HSE06, with the vacuum from r2SCAN predicts that the (01-12) surface plane of delafossite AgScO2 in R-3m has a HSE06 ionization potential of the most stable surface of 6.15 eV and a HSE06 electron affinity of 2.61 eV.